Calculated properties

## Bi2GaIn2SbSe9 (space group Cm)
PET-OMat-S+D3(BJ) (machine-learned potential) results
ΔH_f: -0.41 eV atom⁻¹

## BrNaO2(010) slab (space group P2_1/c), 5.7 Å film
DFT-PBEsol results
VBM depth below vacuum: 4.56 eV